Calculated properties

NbB₂ (P6/mmm), Al hopping between interstitial positions by r2SCAN -> local magnetic moment on Al in the transition state 0 Bohr magnetons, transition-state relaxation volume 27.1 Å³, d_min(Al-B) at the TS 2.17 angstrom, d_min(Al-Nb) at the TS 2.56 angstrom